Bi3OTe2 in P-3m1 was studied in r²SCAN+rVV10, where its density ρ equals 8.51 g cm⁻³, its decomposition energy ΔE_d (compound minus competing phases) equals 198 meV atom⁻¹, its cohesive energy E_c equals 2.93 eV atom⁻¹ and its density of states at the Fermi energy equals 0.08 per eV per atom.
Within PBE, from the optical spectrum, rock-salt SnSb (wavelength: 633, thickness: 10) is found to have a ħω_p (Drude) of 8.67 eV.